First-principles data

We ran r²SCAN-D4//ωB97X-D3(BJ) on the gas-phase dissociative electron attachment e⁻ + AlMeCl → AlCl + CH3⁻ (remark: not checked against measurements) and found that its thermochemical threshold at 0 K is 1.73 eV.
When randomly placed Os vacancies in OsSi [Pm-3m] (6.1 per 100 lattice sites, or 12% of the Os sites) is calculated with DFT (PBEsol), the N(E_F) is 0.23 states/(eV atom).
When a Zn atom (bonded to 4 O at 1.91 to 2.04 Å) in amorphous InGaZnO_x (In/Ga/Zn molar ratio 5/1/3) (defect-free, quenched sample 4) is calculated with DFT (r2SCAN) (remark: such values missed their lab check; a learned potential made the glass), the nuclear quadrupole coupling constant C_Q of ⁶⁷Zn is -20.2 MHz and the asymmetry η_Q of the quadrupole coupling tensor is 0.14.
We ran HSE06+rVV10 on r²SCAN+rVV10 geometries on W single atom on freestanding graphene with a one-hexagon pore whose 6 edge atoms are singly passivated by H (remark: the same calculation in r2SCAN+rVV10 missed its lab check; a lower state that displaces an atom of the sheet isn't counted) and found that its binding energy at the most stable site, relative to the free atom (positive = bound) is 1.36 eV and its lowest-energy-site energy with respect to an adatom on the pristine monolayer is -0.81 eV.